Computed values

Calculations on the (110) surface of TaAu5 (P4/mmm) (6.2 Å film) with LDA (remark: doubtful: it includes the strain energy of another functional's geometry) yield a surface formation energy of 2.01 J m-2.
Calculations on a W-on-Re substitution in ReBa2LiN4 (P2_1/m) (1 in 4) with CAM-B3LYP (remark: doubtful) yield a calculated width of the largest electronic gap close to EF of 4.147 eV.
With HSE06, we obtain for a neutral N vacancy (site 4 of 8) in Al3Ga3In2N8 (Cm) (32-atom cell) a calculated E_gap (HOMO-LUMO) of 0.000 eV and a largest local magnetic moment (spin contribution) of 0.052 μB.
With PBEsol, we obtain for Mo6Nb5Ti (Immm) a DOS within ~0.4 eV of EF of 0.844 states/eV per atom.
With r2SCAN, we obtain for InMg2CaO (P4/mmm) a mean atomic volume of 18.6 Å3/atom.
Calculations on the (11-20) facet of Sc2MgO (R3m) (4.8 Å film) with LDA yield a calculated electronic band gap of 0.00 eV.
Calculations on a neutral Cu vacancy in Sc4Pt2AgCu (R-3m) (32-atom cell, from the pure elements) with PBEsol yield a defect formation enthalpy ΔHf of 0.64 eV.
With MEAM (force field), we obtain for the (11-20) surface of CoPt (R3m) (6.7 Å film) a surface formation energy of 2.28 J m-2.
Calculations on the (101) facet of Al2Pt3Nb (P4/mmm) (13.7 Å film) with r2SCAN yield an electron work function of 4.61 eV.
With HSE06, we obtain for the (101) surface of SrNi4In2 (I4/mcm) (5.5 Å film) an electron work function of 3.19 eV.
With HSE06, we obtain for SrBaGe3 (Cmcm) a calculated electronic band gap of 0.00 eV.
With r2SCAN, we obtain for the (010) facet of La4CSe3 (P2/c) (8.4 Å film) a DOS within ~0.2 eV of EF of 0.435 states/eV per atom.